First-principles data

Formula; Space group; Case; Theory; Remark; Result
Ga3In2N3As2; R3m; -; GGA-PBEsol; -; lowest optical phonon at the zone centre (negative if imaginary) 24.71 cm⁻¹
NiGeO3; R3c; -; GGA-PBEsol; not the ground state; computed band gap 0.27 eV
SiSn; R-3m; -; HSE; -; computed band gap 0.00 eV
Ga2Ir2Y; I4/mmm; -; MACE-MPA-0 (machine-learned potential); -; lowest optical phonon at the zone centre (negative if imaginary) 92.30 cm⁻¹
B3P2N; P3m1; -; LDA; doubtful: it includes the strain energy of another functional's geometry; formation energy -0.43 eV/atom
TiLi2N2; P-3m1; lattice fixed to that of Li2HfN2; GGA-PBEsol; without LO-TO splitting; highest zone-center phonon 611 cm-1
Pt2PdTe3Se3; R3; -; vdW-DF3-opt2; -; formation energy -0.33 eV/atom
Al4GaAs5; I-4m2; -; GFN1-xTB (tight binding); -; "shear modulus (Hill average) 28.10 GPa; Young's modulus (Hill average) 73.63 GPa; Poisson's ratio (Hill average) 0.310; Vickers hardness (empirical estimate) 4.243 GPa; longitudinal speed of sound in a polycrystal 4.964 km/s; transverse speed of sound in a polycrystal 2.605 km/s"